* alpha-NaSbS₂: r2SCAN density 3.56 g/cm³, energy above competing phases -55 meV/atom, cohesive energy 3.19 eV/atom; vs measured: NaSbS2 (β, NaCl type, high-temperature modification, Fm-3m): density 3.6 g/cm³ (X-ray density)
* CuCr₂O₇ (copper chromium oxide) [C2], element: Li: r2SCAN+U mean binding energy of Li in the voids 3.83 eV per atom, mean voltage on filling with Li 3.83 V, swelling on filling with Li 0.1 %, Li atoms taken up per formula unit 1, energy above rivals once filled with Li 48 meV per atom
* Ruddlesden-Popper Fe₂Sr₃O₆ [I4/mmm]: HSE06 volume 13.8 Å³ per atom
* K₃P₇S₁₉ [P1]: r2SCAN formation energy -0.48 eV per atom
* Sr₂AlRuO₆ (strontium aluminum ruthenium oxide) [Fm-3m]: r2SCAN formation energy -2.63 eV per atom
* Ni₃Sc₃SbAs₂ [P-62m]: PBE volume 16.3 Å³ per atom
* Cs₂FeO₅P [P2₁/m]: r2SCAN+U volume 19.5 Å³ per atom
* TcRb₂NCl₅ [Pnma]: r2SCAN+rVV10 magnetic moment 0.00 μB per atom
* ScCoC2 [P4/nmm]: PBE formation energy -0.33 eV per atom
* CsTl2SbF6 [R3]: HSE06 calculated band gap 4.58 eV
* BaSr₂Ti₂O₇ (barium strontium titanium oxide) [I4/mmm]: r2SCAN formation energy -3.37 eV per atom
* Li₂RhIn intermetallic [F-43m]: r2SCAN density 6.26 g/cm³, cohesive energy 3.16 eV/atom, states at Fermi level 0.33 per eV per atom
* Ba₂LaNbO₆ (barium lanthanum niobium oxide) [C2/m]: r2SCAN calculated band gap 3.60 eV
* LiSrP (lithium strontium phosphide) [Pnma]: LAK calculated band gap 1.85 eV
* GaCs₂IO₆ [P-3m1]: r2SCAN+rVV10 bulk modulus 40 GPa
* RbLiY₂Se₄ (rubidium lithium yttrium selenide) [R-3m]: HSE06 calculated band gap 2.63 eV
* PdS₂Br₆ [P-1]: r2SCAN+rVV10 mass that the first step gives off as Br 12.3 %
* Cs2AlH3 [P63mc]: HSE06 with spin-orbit coupling calculated band gap 2.20 eV
* CoO [C2/m]: r2SCAN+U+rVV10 density 5.54 g/cm³; vs measured: CoO (rock salt, Fm-3m): density 6.44 g/cm³ (303 K, X-ray density)
* β-Li₃N [P6₃/mmc]: r2SCAN magnetic moment 0.00 μB per atom
* Li7Mn3N6 [P-31m]: r2SCAN (remark: the magnetic order is undecided) magnetic moment 0.00 μB per atom
* full-Heusler GaNbNi₂: PBE volume 13.4 Å³ per atom
* KIn(SO4)2 [R-3]: r2SCAN magnetic moment 0.00 μB per atom
* Gd₃FeO₆ (gadolinium iron oxide) [Cmc2₁]: r2SCAN volume 13.9 Å³ per atom